InGaZnO4 (amorphous, quench rate = 270 K/ps), O atom (bonded to 1 In and 3 Zn; 3.31 Å from the defect) at an O vacancy (charge 0; the missing O was bonded to 2 In and 1 Ga; nearest metals Ga at 1.7 Å, In at 2.0 Å, In at 2.5 Å, Zn at 2.9 Å and In at 3.0 Å)
functional: LAK on r2SCAN geometries
remark: such values missed their lab check; a learned potential made the glass
quadrupole coupling C_Q of ¹⁷O: 1.74 MHz

clean W(110), reaction [CH2O]* + Mo(PhEt)2 → [CH2O]Mo(PhEt)* + PhEt (Mo(PhEt)2 = bis(ethylbenzene)molybdenum) at a full inhibitor layer of trimethoxy(propyl)silane (bound by Si(nPr)(OMe)3 → SiC5H13O2* + CH2O* + ½ H2; 2.0 per nm²), 1.48 nm² periodic slab, gas held at 10 Pa
functional: transition-state theory on rev-vdW-DF2//r2SCAN+rVV10
remark: not checked against measurements; from a constrained structure, not a true saddle; the true top may be higher; with estimated vibrations
log10 of the rate constant of the reaction from the adsorbed state in s⁻¹ (250 °C): -7.8

Cu3Au-type ZrIr3
functional: r2SCAN meta-GGA
remark: not checked against measurements
Fermi surface area summed over both spins: 36.4 Å⁻²
mean Fermi velocity: 6.71 ×10⁵ m/s
density of states at the Fermi level: 0.605 states/(eV atom)

splitting of the Ge-H bond of the SiGe model compound Ge(GeH3)2(SiH3)-H by the F⁻ anion in water, 1 M etchant, +3 explicit H2O, direct reaction, no adduct formed
functional: r2SCAN-D4/SMD//B3LYP-D4
remark: this method missed its lab check; ωB97M-V's barriers for Ge and SiGe are far above those from measured etch rates
Gibbs energy barrier at 25 °C (largest rise from the reactants or any minimum reached first): 157.2 kJ/mol
log10 of the Eyring rate per bond in s⁻¹ (25 °C, 1 mol/L of etchant): -14.7

Ge(100)-(2×1):H,OH (one of each per dimer, OH at the same end of every dimer in a row), band of the Ge-H stretch of GeH bonded to three Ge (one mode per cell) at the reacting site after the step O-H* + Hf(NMe2)4 → O-Hf(NMe2)3* + HNMe2, simulation cell of 1.3 nm²
functional: DFT (PBEsol)
remark: the product may have lower forms
harmonic wavenumber: 2008 cm-1

clean Ru(0001), tricarbonyl(trimethylenemethane)ruthenium adsorbed on a full inhibitor layer of acetic acid (bound by AcOH → C2H3O2* + ½ H2; 7.6 per nm²), supercell area of 1.57 nm²
functional: optB88-vdW//r2SCAN+rVV10
remark: not checked against measurements
molecular adsorption energy (negative if bound): -0.48 eV

clean Mo(110), reaction SiMe(NMe2)3 → SiMe(NMe2)2* + NMe2* (SiMe(NMe2)3 = tris(dimethylamino)(methyl)silane), supercell area of 1.12 nm²
functional: rev-vdW-DF2//r2SCAN+rVV10
remark: not checked against measurements
reaction energy (from the separated reactants to the adsorbed products, with the surface annealed): -3.18 eV

AlN(0001), with NH2 on three in four of the top Al atoms and NH3 on the rest, tricarbonyl(2,3-dimethylbutadiene)ruthenium adsorbed, 1.00 nm² cell, gas at 10 Pa
functional: transition-state theory on HSE06-D3(BJ)//r2SCAN+rVV10
remark: not checked against measurements; the polar slab has an unscreened field
log10 of the equilibrium fractional coverage by the intact molecule, ignoring reactions (250 °C): -8.3

Cu in Fm-3m, self-supporting film (orientation (100), thickness 3.04 nm), number of atomic layers N = 17
functional: RPBE on rescaled r2SCAN geometries
remark: not checked against measurements
excess energy over the bulk crystal (0 K): 0.060 eV/atom
excess energy per nominal surface area (0 K): 1.21 J/m²

SiO2(101) (α-cristobalite, single SiOH: 4.9 nm⁻²), N atom (in C8H19HfN2; bonded to 2 C and Hf; accepting an H bond from O) of the adsorbed product of the step O-Hf(NEt2)3* → O-Hf(NEt2)(NEtCHMe)* + HNEt2 (earlier: Hf(NEt2)4 binds at O-H and loses NEt2 as HNEt2), surface coverage 0.61 nm⁻²
functional: r2SCAN+rVV10
remark: the product may have lower forms
bond length N-C: 1.48 Å
bond length N-Hf: 2.12 Å
hydrogen-bond length from H to its acceptor (accepted from O): 1.57 Å
height above the adsorbate-free surface's top heavy atom: 1.7 Å

CO2* → CO* + O* on the Si-terminated Mo3Si(110) surface
functional: rev-vdW-DF2
remark: this method missed its lab check
activation barrier from the adsorbed reactant: 0.35 eV
energy of the transition state relative to the gas-phase reactant: -0.09 eV

amorphous Ga-Zn oxide (Ga:Zn = 2:1), Ga atom (bonded to 4 O; 3.14 Å from the defect) at an O vacancy holding one H (charge -1; as H on metal; the missing O was bonded to 2 Ga and 1 Zn; nearest metals Ga at 1.3 Å, Ga at 2.0 Å, Zn at 2.1 Å, Ga at 3.1 Å and Ga at 3.3 Å)
functional: r2SCAN meta-GGA
remark: not checked against measurements; a learned potential made the glass; metals trap two of the electrons, and in HSE06 such forms are almost never as stable as charge +1; without the cell's charged background, about 0.2 eV higher per unit of positive charge; with the core hole its sign may differ
initial-state Ga 1s binding-energy shift (relative to its element's mean in the defect-free film): 0.45 eV
initial-state Ga 1s binding-energy shift (relative to the same atom without the defect): 0.08 eV

gaseous BEtCl, name: chloro(ethyl)boron
functional: binary-encounter-Bethe (BEB) theory on Hartree-Fock orbitals with an ωB97M-V threshold
remark: not checked against measurements
total electron-impact ionization cross section at 50 eV: 9.99 Å²
total electron-impact ionization cross section at 70 eV: 10.5 Å²
total electron-impact ionization cross section at 100 eV: 10.1 Å²
total electron-impact ionization cross section at 200 eV: 7.90 Å²
total electron-impact ionization cross section at 500 eV: 4.56 Å²
total electron-impact ionization cross section at 1000 eV: 2.75 Å²

6-atom Au cluster on single-layer hexagonal BN, not reacted with the substrate
functional: RPA@PBEsol//r2SCAN+rVV10
remark: not checked against measurements; its convergence wasn't tested
energy of the heaped or upright form less the flat-lying form: 0.15 eV

missing oxygen atom in amorphous In-Ga-Zn oxide with In, Ga and Zn in the atomic ratio 5:1:3, 168-atom supercell, sample 4, EF at the CBM, referenced to ½O2
functional: HSE06 hybrid DFT
remark: a learned potential made the glass; not checked against measurements; corrected for the glass's own relaxation
lowest formation energy plus long-range migration barrier (charge +2): 3.32 eV

substrate-free HfO2 film with a thickness of 6 cation layers, cut parallel to the (010) plane of the polar Pca21 crystal, polar axis ∥ c, uncapped, with in-plane lattice relaxation, areas quoted as cut
functional: PBEsol on r2SCAN+rVV10 geometries
remark: not checked against measurements
surface energy (mean of both faces): 1.90 J/m²
energy relative to the bulk monoclinic (P21/c) phase: 580.2 meV per cation
energy of the crystal that it was cut from relative to the bulk monoclinic (P21/c) phase: 60.0 meV per cation
magnitude of the difference between its faces' vacuum levels: 0.00 eV